{"formula": "MgY2SiSe6", "sg": "R-3, no. 148", "xc": "SevenNet-l3i5 (machine-learned potential)", "remark": "without LO-TO splitting", "highest zone-center phonon frequency [cm-1]": 274}
{"formula": "A15 Nb3Al", "sg": "Pm-3n", "case": "-1% uniaxial strain along [001]", "xc": "HSE06", "volume [Å³/atom]": 17.2}
{"formula": "C6H8N2O2", "sg": "P21/c, no. 14", "case": "under 2 GPa pressure", "xc": "r2SCAN+D3(BJ)", "lowest optical phonon at the zone centre (negative if imaginary) [cm⁻¹]": 65.20}
{"formula": "PbMg5Se6", "sg": "C2/m, no. 12", "xc": "r2SCAN", "lowest optical phonon at the zone centre (negative if imaginary) [cm⁻¹]": 66.23}